When Bi6 Li2 Pb1 Sn1 (R3m, No. 160) is calculated with r2SCAN+rVV10, the G-modulus is 18 GPa and the Young's modulus E is 46 GPa.
When Mg2 Ni1 O3 (P-3m1, No. 164) is calculated with r2SCAN, the G-modulus is 124 GPa and the Young's modulus E is 302 GPa.
When Sn3 V2 Zr3 (P63/mcm, No. 193) is calculated with r2SCAN, the G-modulus is 60 GPa and the Young's modulus E is 152 GPa.
When Cd3 Ge1 Li2 S2 Te4 (P1, No. 1) is calculated with r2SCAN, the G-modulus is 15 GPa and the Young's modulus E is 39 GPa.
When Ca2 O7 Ru2 (Ima2, No. 46) is calculated with r2SCAN, the G-modulus is 88 GPa and the Young's modulus E is 223 GPa.
When 1T-ZrSe2 (P-3m1) is calculated with r2SCAN+rVV10, the G-modulus is 24 GPa and the Young's modulus E is 58 GPa.
We ran r2SCAN+rVV10 on Hf1 N1 Nb1 O1 S2 (P21, No. 4) and found that its G-modulus is 67 GPa and its Young's modulus E is 176 GPa.
We ran r2SCAN+D4 on Ac2 H1 O2 P1 (Cm, No. 8) and found that its G-modulus is 43 GPa and its Young's modulus E is 110 GPa.